Calculated properties

## CuAu-ordered GaP$_{0.5}$As$_{0.5}$
GFN1-xTB (tight binding) results
cell volume per atom: 23.2 Å³ per atom

## wurtzite AlSb (P63mc)
GGA-PBEsol results
wavenumber of the lowest-lying optical phonon at the Brillouin zone centre (negative if imaginary): 44.33 1/cm

## ScPb$_{2}$TaO$_{6}$ (Pmm2), uniaxial [001] strain of -1%
GGA-PBE results
cell volume per atom: 14.1 Å³ per atom

## Si$_{2}$CGe (P-6m2)
DFT-LDA results
remark: doubtful: it includes the strain energy of another functional's geometry
enthalpy of formation: 1.28 eV/atom